First-principles data

| Formula | Space group | System | Theory | Remark | Result |
|---|---|---|---|---|---|
| WSc$_{6}$Si$_{7}$ | C2/c, no. 15 | far pair | MS-B86bl | doubtful: the average over energy may be far from the value at the Fermi level itself, and can even change the other way | mean density of states in a window of roughly ±0.4 eV centred on E$_{F}$ 0.472 states/eV per atom |
| ZrLaN$_{2}$ | R-3m, no. 166 | neutral C at an interstitial site (C$_\text{i}$), 28-atom cell | DFT (r2SCAN) | - | mean density of states in a window of roughly ±0.4 eV centred on E$_{F}$ 0.241 states/eV per atom |
| Cu$_{3}$Ni$_{4}$Pd | P2/c, no. 13 | In-on-Pd substitution (In$_\text{Pd}$), 1 in 4 | DFT (PBEsol) | - | mean density of states in a window of roughly ±0.4 eV centred on E$_{F}$ 1.236 states/eV per atom; net μ$_{spin}$ per cell 5.575 μB; maximum atom-resolved spin moment 0.448 μB |
| CaSc2Pt3 | P4/mmm | - | optB88-vdW | - | mean density of states in a window of roughly ±0.4 eV centred on E$_{F}$ 0.513 states/eV per atom |